AlGa3InAs5 (Imm2)
functional: PET-OMat-S (machine-learned potential)
frequency of the lowest Γ-point optical mode (negative values denote imaginary frequencies): 47.08 cm-1
κl,avg (300 K): 15.06 W/m·K
isotopically pure lattice thermal conductivity κ_pure at 300 K, averaged over x, y and z: 15.19 W/m·K

Ti3PtB4 (Pmmm)
functional: PET-OMat-S (machine-learned potential)
frequency of the lowest Γ-point optical mode (negative values denote imaginary frequencies): 134.9 cm-1

GaIn2P3 (Cmc21)
functional: PBEsol
frequency of the lowest Γ-point optical mode (negative values denote imaginary frequencies): 48.65 cm-1

MgO (R3m)
functional: rigid-ion Morse (force field)
frequency of the lowest Γ-point optical mode (negative values denote imaginary frequencies): 95.74 cm-1

InRu2Al3 (P4/mmm)
functional: PBEsol
frequency of the lowest Γ-point optical mode (negative values denote imaginary frequencies): 78.40 cm-1

Sn2Co2LaB (P4/mmm)
functional: HSE06
frequency of the lowest Γ-point optical mode (negative values denote imaginary frequencies): 85.29 cm-1

Al4GaInN3P3 (Cm), +3% uniaxial deformation along [100], cell otherwise fixed
functional: SevenNet-l3i5 (machine-learned potential)
frequency of the lowest Γ-point optical mode (negative values denote imaginary frequencies): 75.55 cm-1

antiperovskite CuNi3N
functional: r2SCAN
frequency of the lowest Γ-point optical mode (negative values denote imaginary frequencies): 163.5 cm-1

Al3CuCa3Ge2 (P-62m)
functional: PBEsol
frequency of the lowest Γ-point optical mode (negative values denote imaginary frequencies): 116.5 cm-1
basal-plane resistivity due to electron-phonon scattering at 300 K: 30.12 uOhm cm
phonon-limited resistivity along the c axis at 300 K: 30.93 uOhm cm
EPC constant λ: 0.216
conduction-electron mean free path at 300 K: 12.79 nm

ZnHg2PbS4 (I-42m)
functional: PBEsol
frequency of the lowest Γ-point optical mode (negative values denote imaginary frequencies): 21.82 cm-1

CrB-type ScSi (Cmcm), at 5 GPa
functional: HSE06
frequency of the lowest Γ-point optical mode (negative values denote imaginary frequencies): 202.2 cm-1

HfBi2SrO6 (R3)
functional: HSE06
frequency of the lowest Γ-point optical mode (negative values denote imaginary frequencies): 73.54 cm-1